Calculated properties

We ran full matrix elements in PBEsol, on HSE06's bands on InSiO₃ (space group P3̄1m) and found that its full-matrix-element electron mobility is 170 cm²/(V s).

When Ca₄GdSe₅ (space group I4/m) is calculated with r²SCAN, the shear elastic modulus is 38 GPa and the E is 94 GPa.

When Tb(SH)S (space group P2₁/m) is calculated with r²SCAN, the volume per atom is 19 Å³ per atom.

When Nb3Ge2 (space group P4/mbm) is calculated with r²SCAN, the 300 K resistivity of 8-nm-wide square nanowires from r2SCAN, corrected for spin-orbit interaction where applicable is 64.9 μΩ-cm, the Drude relaxation time at room temperature is 5.56 fs, the Ziman resistivity ρe-ph at T = 77 K (r²SCAN plus SOC correction, if any) is 10.15 μΩ-cm, the intraband plasma energy at the r2SCAN level is 3.71 eV, the phonon-limited TCR at room temperature (r2SCAN, including any SOC correction) is 0.361 % per K and the resistivity along the most resistive direction divided by that along the least resistive (r²SCAN, any spin-orbit correction included) is 2.55.

In the lab, MgS (Fm-3m) shows a formation enthalpy of -346 kJ/mol (298.15 K). When MgS (space group F4̄3m) is calculated with HSEsol, the formation energy from the elements is -1.6 eV/atom.

When the (107) Sr₃MgZn₃ surface (space group Imm2) is calculated with r²SCAN (remark: perhaps lowered by a distortion), the surface formation energy is 0.5 J/m2.

When SrFeSbO₅ (space group Pbam) is calculated with HSE06, on the structure from r2SCAN, the electronic contribution to the dielectric constant is 3.84.

We ran r²SCAN on β-NaFeO2-type LiGaSe₂ and found that its lattice thermal conductivity along the most conductive direction at room temperature (BTE, r2SCAN) is 8.49 W/(m K) and its r2SCAN isotope effect P = (κ_pure − κ_nat)/κ_nat on the lattice thermal conductivity at room temperature is 3.31 %.